First-principles data

LiBa₂Sr₂B₃N₆ (Fmmm, No. 69) | DFT (PBEsol) (remark: doubtful: the cell and its end members may not have kept one structure) | energy of mixing ΔE_mix (reference states: LiSr₄B₃N₆ and LiBa₄B₃N₆, both in space group Im3̄m): -2.475 meV atom⁻¹